DFT results

Q: What does AM05 give for ordered Sr₀.₅Ca₀.₅NbNO₂ (I4mm) (remark: doubtful: the cell and its end members may not have kept one structure)?
A: The formation energy referenced to the P4mm phases of SrNbNO₂ and CaNbNO₂ is 2.631 meV per atom.